Formula & Space group & System & Method & Result & expt. \\
\hline
trigonal CaBiPO$_{6}$ & P312, no. 149 & - & DFT-r2SCAN & density 5.593 g/cm³; mean distance to the nearest neighbour 1.845 Å; lattice constant a 5.087 Å; lattice constant c 4.981 Å; mean distance from the Ca site to its 6 nearest neighbours 2.401 Å & - \\
W & Fd-3m & +2.25% biaxial strain in the (001) plane & DFT-r2SCAN & density 18.22 g/cm³; mean distance to the nearest neighbour 2.717 Å; shortest distance from W to its first shell of neighbours 2.587 Å; longest distance from W to its first shell of neighbours 3.198 Å; strain normal to the (001) plane -3.507 % & unstrained W (Im-3m): density 19.3 g/cm³ (bulk) \\
hexagonal PtSSe & P6$_{3}$mc, no. 186 & - & r²SCAN+rVV10 & density 8.229 g/cm³; mean distance to the nearest neighbour 2.442 Å; lattice constant a 3.627 Å; lattice constant c 10.85 Å; mean distance from the Pt site to its 6 nearest neighbours 2.453 Å & - \\
tetragonal La$_{2}$MnAlO$_{6}$ & P4/mmm, no. 123 & - & DFT-r2SCAN & density 6.656 g/cm³; mean distance to the nearest neighbour 2.055 Å; lattice constant a 5.450 Å; lattice constant c 3.828 Å; mean distance from the Mn site to its 6 nearest neighbours 1.957 Å & - \\
monoclinic CuPdSn$_{2}$S$_{6}$ & Cm, no. 8 & - & r²SCAN+rVV10 & density 4.327 g/cm³; mean distance to the nearest neighbour 2.363 Å; lattice constant a 14.53 Å; lattice constant b 3.583 Å; lattice constant c 9.151 Å; β of the conventional cell 104.9 ° & - \\
AsS & P63/mmc & - & r²SCAN+D3(BJ) & density 4.844 g/cm³; mean distance to the nearest neighbour 2.670 Å; lattice constant a 3.454 Å; lattice constant c 7.101 Å; shortest distance from As to another atom 2.670 Å & AsS (realgar, P21/c): density 3.56 g/cm³ (298 K) \\
MoPbO2 & P3m1 & - & r²SCAN+rVV10 & density 9.752 g/cm³; mean distance to the nearest neighbour 2.203 Å; lattice constant a 3.002 Å; lattice constant c 7.314 Å; mean distance from the Pb site to its first shell of neighbours 2.449 Å & - \\
hexagonal MoPtTe$_{4}$ & P$\bar{6}$m2, no. 187 & - & r²SCAN+rVV10 & density 8.519 g/cm³; mean distance to the nearest neighbour 2.722 Å; lattice constant a 3.666 Å; lattice constant c 13.43 Å; mean distance from the Pt site to its 6 nearest neighbours 2.695 Å & - \\